PW91 predicts that α-stannous oxide (space group P4/nmm, No. 129) has a DOS near EF (about ±0.2 eV) of 0.035 states/eV per atom.
PBE gives AuZn2 (space group I4/mmm, No. 139) (uniaxial ε_[110] = +2.25%, ε⊥ = 0) a DOS near EF (about ±0.2 eV) of 0.269 states/eV per atom and a mean magnitude of the group velocity on the Fermi surface of 11.93 10⁵ m/s.
revPBE gives V4MoCAs4 (space group P3m1, No. 156) a DOS near EF (about ±0.2 eV) of 0.481 states/eV per atom.
PBEsol predicts that a two-dimensional structure of PdTaNbS6 has a DOS near EF (about ±0.2 eV) of 0.159 states/eV per atom.
LDA gives Ni6MgAlC2 (space group P4/mmm, No. 123) a DOS near EF (about ±0.2 eV) of 0.552 states/eV per atom.
r2SCAN predicts that AlB2-type vanadium diboride (space group P6/mmm, No. 191) has a DOS near EF (about ±0.2 eV) of 0.381 states/eV per atom and a mean magnitude of the group velocity on the Fermi surface of 5.106 10⁵ m/s.
LDA predicts that L12 MnPd3 (space group Pm-3m) has a DOS near EF (about ±0.2 eV) of 1.161 states/eV per atom, a mean magnitude of the group velocity on the Fermi surface of 2.860 10⁵ m/s, an electron spin polarization in an energy window around EF of 6.10 % and a maximum site-projected spin moment of 3.774 Bohr magnetons. In the lab, MnPd3 (tetragonal, I4/mmm) shows an ordered moment of 4.1 μB (for Mn, 77 K).
PBE+D3(BJ) predicts that In2B2N3P (space group P3m1, No. 156) (keeping the Ga2B2N3P lattice) has a DOS near EF (about ±0.2 eV) of 0.274 states/eV per atom.
PBE predicts that ruthenium monoaluminide (RuAl) (space group Pm-3m, No. 221) (keeping the NiAl lattice) has a DOS near EF (about ±0.2 eV) of 0.678 states/eV per atom.
r2SCAN gives ErCoGa5 (space group P4/mmm, No. 123) a DOS near EF (about ±0.2 eV) of 0.857 states/eV per atom, an electron spin polarization in an energy window around EF of -66.54 % and a maximum site-projected spin moment of 2.669 Bohr magnetons.
r2SCAN predicts that Co2NiSi6 (space group I4/mmm) (+2.4% biaxial strain in the (001) plane) has a DOS near EF (about ±0.2 eV) of 0.225 states/eV per atom, an elastic strain energy of 10.63 meV atom⁻¹ and an avg. in-plane stress (+ = tension) of 5.599 GPa.
PBEsol predicts that In3N2As (space group Imm2, No. 44) (biaxially strained by +1% in the (001) plane) has a DOS near EF (about ±0.2 eV) of 0.087 states/eV per atom, an elastic strain energy of 1.071 meV atom⁻¹ and an avg. in-plane stress (+ = tension) of 0.995 GPa.
revPBE predicts that CrWN2 (space group Pmm2, No. 25) has a DOS near EF (about ±0.2 eV) of 0.619 states/eV per atom and a mean magnitude of the group velocity on the Fermi surface of 3.393 10⁵ m/s.
PBE predicts that Hf3MoSi4 (space group Pm, No. 6) has a DOS near EF (about ±0.2 eV) of 0.490 states/eV per atom, an electron spin polarization in an energy window around EF of 8.67 % and a maximum site-projected spin moment of 0.435 Bohr magnetons.
PBEsol gives PdNi3Ge4 (space group Pm) (-0.8% biaxial strain in the (010) plane) a DOS near EF (about ±0.2 eV) of 0.285 states/eV per atom, an elastic strain energy of 0.630 meV atom⁻¹ and an avg. in-plane stress (+ = tension) of -0.997 GPa.
PBE+D3(BJ) gives ScIn2P2As (space group P-6m2, No. 187) a DOS near EF (about ±0.2 eV) of 0.123 states/eV per atom.